First-principles data

1. Ga4Al2As5Sb [P3m1]: PET-OMat-S (machine-learned potential) bulk modulus 57 GPa